Simulation summary

optB88-vdW//rev-vdW-DF2 gives Ta(CH₃OH)(CH₃O)₃N adsorbed on the N-terminated (101̄1) surface of ε-TaN (remark: the same calculation in rev-vdW-DF2 missed its lab check) an energy of formation from Ta(s), CH₄(g), H₂O(g), NH₃(g) and H₂(g) of -3.59 eV.

r2SCAN meta-GGA gives interstitial H near the interface of amorphous Al2O3 on amorphous InGa3Zn2O8 (0.1 Å into the amorphous InGa3Zn2O8 from interface 2, bonded to 1 O at charge +1, bonded to 1 Ga + 1 In at charge -1, Fermi level at the VBM of amorphous InGa3Zn2O8, against H2 molecules) (remark: one site in one model; includes a wider rearrangement of the stack; not checked against measurements) a defect formation energy in charge state +1 of -2.53 eV.

rev-vdW-DF2 gives CH3CH(CH3)CH2C(CH3)CH3 adsorbed on Ru(10-15) (remark: this method missed its lab check) a formation energy with CH₄(g) and H₂(g) as reference states of 3.13 eV.

rev-vdW-DF2 gives SiOCH(CH₂N(CH₃)₂)(CH₃) adsorbed on the Si-terminated (111) surface of NiSi₂ (remark: this method missed its lab check) an E_f vs. CH₄(g), NH₃(g), H₂O(g), SiH₄(g) and H₂(g) of 3.09 eV.